* O-site vacancy in the amorphous phase of InGaZnO4, mean over sites: HSE06 (relaxed in HSE06) (remark: a learned potential made the glass; not checked against measurements; the RPA puts such levels lower in energy; some of its traps are shallow in r2SCAN, and may ionise in a larger cell) (0/+2) CTL below the CBM -0.09 eV, (+2/0) charge transition level below the conduction band minimum, after any downhill hop in each charge state -0.21 eV, +2/0 transition level below the conduction band, with both charges kept at one site 0.05 eV